## reaction 5/2 ZrBr4(g) + Si2Cl6(g) + 5 H2(g) → ZrSi2(s) + 3/2 ZrCl4(g) + 10 HBr(g)
rev-vdW-DF2 results
remark: this method missed its lab check, putting depositions too far uphill
ZPE-uncorrected reaction energy (electronic energies only): 7.90 eV
Δ_rG at 200 °C, p_i = 1 bar for every gas: 5.63 eV
Δ_rG at 300 °C, p_i = 1 bar for every gas: 5.19 eV
Δ_rG at 400 °C, p_i = 1 bar for every gas: 4.77 eV

## the reaction Ir(CH2CHCH2)(CO)3(g) + 1/2 O3(g) → Ir(s) + CH2CCH2(g) + 3 CO(g) + 1/2 O2(g) + 1/2 H2O(g)
RPBE//rev-vdW-DF2 results
remark: this method missed its lab check, putting depositions too far uphill
ZPE-uncorrected reaction energy (electronic energies only): 1.15 eV
Δ_rG at 200 °C, p_i = 1 bar for every gas: -1.50 eV
Δ_rG at 300 °C, p_i = 1 bar for every gas: -2.01 eV
Δ_rG at 400 °C, p_i = 1 bar for every gas: -2.50 eV

## reaction CoCp2(g) + 2 SiH3CH3(g) → CoSi2(s) + 6 C2H2(g) + 5 H2(g)
optB88-vdW//rev-vdW-DF2 results
remark: this method missed its lab check, putting depositions too far uphill
ZPE-uncorrected reaction energy (electronic energies only): 12.28 eV
Δ_rG at 200 °C, p_i = 1 bar for every gas: 6.04 eV
Δ_rG at 300 °C, p_i = 1 bar for every gas: 4.94 eV
Δ_rG at 400 °C, p_i = 1 bar for every gas: 3.81 eV

## reaction Rh(acac)(cod)(g) + BH3(g) → Rh(s) + BH2OC(CH3)(CHC(CH3)(O))(g) + 19/20 CHCCHCHCCH(g) + 23/10 CH4(g), acac: acetylacetonate, cod: 1,5-cyclooctadiene
r²SCAN+rVV10//rev-vdW-DF2 results
remark: this method missed its lab check, putting depositions too far uphill
ZPE-uncorrected reaction energy (electronic energies only): 1.07 eV
Δ_rG at 200 °C, p_i = 1 bar for every gas: -1.19 eV
Δ_rG at 300 °C, p_i = 1 bar for every gas: -1.62 eV
Δ_rG at 400 °C, p_i = 1 bar for every gas: -2.05 eV

## reaction Co(iPr-amd)2(g) → Co(s) + 2 CH3CN(g) + 5 C2H4(g) + 2 HCN(g) + 3 H2(g), iPr-amd: N,N'-diisopropylacetamidinate
RPBE//rev-vdW-DF2 results
remark: this method missed its lab check, putting depositions too far uphill
ZPE-uncorrected reaction energy (electronic energies only): 7.07 eV
Δ_rG at 200 °C, p_i = 1 bar for every gas: -2.53 eV
Δ_rG at 300 °C, p_i = 1 bar for every gas: -4.24 eV
Δ_rG at 400 °C, p_i = 1 bar for every gas: -5.94 eV

## WOF4 + Al(CH3)3 reaction WOF4(g) + 2 Al(CH3)3(g) → W(s) + 2 Al(CH3)F2(g) + CO(g) + 3 CH4(g)
optB88-vdW//rev-vdW-DF2 results
remark: this method missed its lab check, putting depositions too far uphill
ZPE-uncorrected reaction energy (electronic energies only): -3.19 eV
Δ_rG at 200 °C, p_i = 1 bar for every gas: -4.86 eV
Δ_rG at 300 °C, p_i = 1 bar for every gas: -5.20 eV
Δ_rG at 400 °C, p_i = 1 bar for every gas: -5.53 eV

## the reaction Cu(P(CH3)3)(acac)(g) + 2 Al(CH3)3(g) → CuAl(s) + Al(acac)(CH3)2(g) + P(CH3)3(g) + 4 CH3(g), acac: acetylacetonate
optB88-vdW//rev-vdW-DF2 results
remark: this method missed its lab check, putting depositions too far uphill
ZPE-uncorrected reaction energy (electronic energies only): 4.37 eV
Δ_rG at 200 °C, p_i = 1 bar for every gas: 2.30 eV
Δ_rG at 300 °C, p_i = 1 bar for every gas: 1.94 eV
Δ_rG at 400 °C, p_i = 1 bar for every gas: 1.58 eV

## reaction Cu(P(CH3)3)Cp(g) + 1/2 H2(g) → Cu(s) + CpH(g) + P(CH3)3(g)
rev-vdW-DF2 results
remark: this method missed its lab check, putting depositions too far uphill
ZPE-uncorrected reaction energy (electronic energies only): -0.36 eV
Δ_rG at 200 °C, p_i = 1 bar for every gas: -0.66 eV
Δ_rG at 300 °C, p_i = 1 bar for every gas: -0.72 eV
Δ_rG at 400 °C, p_i = 1 bar for every gas: -0.79 eV

## reaction Ru(tmm)(CO)3(g) + 11 H2O(g) → Ru(s) + 7 CO2(g) + 14 H2(g), tmm: trimethylenemethane
r²SCAN+rVV10//rev-vdW-DF2 results
remark: this method missed its lab check, putting depositions too far uphill
ZPE-uncorrected reaction energy (electronic energies only): 4.73 eV
Δ_rG at 200 °C, p_i = 1 bar for every gas: -2.12 eV
Δ_rG at 300 °C, p_i = 1 bar for every gas: -3.04 eV
Δ_rG at 400 °C, p_i = 1 bar for every gas: -4.00 eV

## reaction Ni(acac)2(g) + SiH(CH3)3(g) → Ni(s) + SiH3OC(CH3)(CHC(CH3)(O))(g) + 7/2 C2H4(g) + CO2(g), acac: acetylacetonate
r²SCAN+rVV10//rev-vdW-DF2 results
remark: this method missed its lab check, putting depositions too far uphill
ZPE-uncorrected reaction energy (electronic energies only): 4.17 eV
Δ_rG at 200 °C, p_i = 1 bar for every gas: 1.26 eV
Δ_rG at 300 °C, p_i = 1 bar for every gas: 0.73 eV
Δ_rG at 400 °C, p_i = 1 bar for every gas: 0.20 eV